First-principles data

[LAK] Rh2CuAl (I4/mmm), on the lattice of Pt2CuAl: mean density of states in a window of roughly ±0.2 eV centred on E_F = 0.937 states/eV per atom, average band velocity magnitude at E_F = 3.739 10⁵ m/s
[DD-RSH-CAM] niobium iron phosphide NbFeP (F-43m): theoretical band-gap energy = 1.08 eV
[GGA-PBEsol] Ni-Ga-Zn compound Ni3Ga2Zn (P-3m1): mean density of states in a window of roughly ±0.2 eV centred on E_F = 0.498 states/eV per atom, G_H = 44.06 GPa, modulus of elasticity (Hill average) = 121.9 GPa, C11 = 287.6 GPa, C12 = 141.6 GPa, C13 = 99.96 GPa
[GGA-PBEsol] gallium aluminum antimonide Ga4AlSb5 (I-4) (remark: without LO-TO splitting): ω_max(Γ) = 301 1/cm
[M06-2X] Ag2InAlS2Se2 (C2): theoretical band-gap energy = 4.55 eV
[HSE] Sc-Hf-Zr compound Sc9Hf2Zr (Immm), uniaxial strain ε = -2.25% along [010]: mean density of states in a window of roughly ±0.4 eV centred on E_F = 1.230 states/eV per atom, elastic strain energy = 1.631 meV per atom, σ_uniaxial (tensile > 0) = -0.932 GPa
[HSE] Ba3Mg3AsP2H3 (R3) (remark: without LO-TO splitting): ω_max(Γ) = 970 1/cm
[HSE12s] vanadium carbide V4C3 (Cmmm): theoretical band-gap energy = 0.00 eV